formula, symmetry, system, method, result
Nb2WMoS8, Cm, -, PBE+D3(BJ), lattice constant a 11.86 Å; lattice constant b 3.231 Å; lattice constant c 11.22 Å; density 5.649 g/cm³; mean distance to the nearest neighbour 2.416 Å; β of the conventional cell 99.07 °
Cd2Zn2S3Se, P3m1, "Au-for-Cd substitution (Au_Cd) (next to 1 S and 3 Se), 1 in every 8 substituted", GGA-PBEsol, lattice constant a 3.939 Å; lattice constant c 13.30 Å; change in volume per atom -1.041 %
Cu4SnAs10, R3m, "Hg-for-Cu substitution (Hg_Cu) (4-fold site), 1 in every 8 substituted", GGA-PBE, lattice constant a 8.046 Å; lattice constant c 19.50 Å; mean distance from the doped site to its 4 nearest neighbours 2.605 Å; change in volume per atom 4.601 %
InSb, -, "Pb-for-In substitution (Pb_In), 1 in every 16 substituted", GGA-PBEsol, lattice constant a 6.553 Å; mean distance from the doped site to its 4 nearest neighbours 2.932 Å; change in volume per atom 1.258 %
YSb, F-43m, -, r²SCAN, lattice constant a 6.940 Å
HfZr2S2Se4, P3m1, "P substituting for Se (site 3 of 4), 1 in 16", PBE+D3(BJ), lattice constant a 3.689 Å; lattice constant c 17.57 Å; mean distance from the doped site to its 3 nearest neighbours 2.563 Å; change in volume per atom -1.906 %
Ta2W2GeSi7, Cm, "As substituting for Si (site 5 of 7), 14.3% As", r²SCAN, lattice constant a 8.007 Å; lattice constant b 4.644 Å; lattice constant c 9.273 Å; mean distance from the doped site to its 10 nearest neighbours 2.681 Å; change in volume per atom 1.694 %
In3P2Sb, P3m1, "S-for-Sb substitution (S_Sb), +2% biaxial strain in the (0001) plane (cubic {111}), 1 in 4 substituted", GGA-PBEsol, lattice constant a 4.378 Å; lattice constant c 10.36 Å; mean distance from the doped site to its 4 nearest neighbours 2.672 Å; change in volume per atom -1.198 %
HfZrTi2N4, P2/m, "Pb substituting for Hf, 1 in 4", GGA-PBE, lattice constant a 5.448 Å; lattice constant b 3.177 Å; lattice constant c 5.461 Å; mean distance from the doped site to its 6 nearest neighbours 2.441 Å; change in volume per atom 3.112 %
WPt2, Immm, -, r²SCAN, lattice constant a 2.771 Å; lattice constant b 3.957 Å; lattice constant c 8.298 Å
ZrO2, P-3m1, "N-for-O substitution (N_O), x_N = 16.7%", r²SCAN+D3(BJ), lattice constant a 3.291 Å; lattice constant c 4.528 Å; mean distance from the doped site to its 3 nearest neighbours 2.193 Å; change in volume per atom 0.670 %
C, Fmmm, "substitutional B atom (B_C), 1 in every 64 substituted", r²SCAN+rVV10, lattice constant a 2.462 Å; lattice constant b 4.262 Å; lattice constant c 6.737 Å; mean distance from the doped site to its 3 nearest neighbours 1.481 Å; change in volume per atom 0.871 %